Formula & Symmetry & Case & Method & DOS near E$_{F}$ (about ±0.2 eV) [states/eV per atom] \\
\hline
Nb$_{3}$ScYC$_{4}$ & No. 8 & +2.4% biaxial strain in the (001) plane & rev-vdW-DF2 & 0.386 \\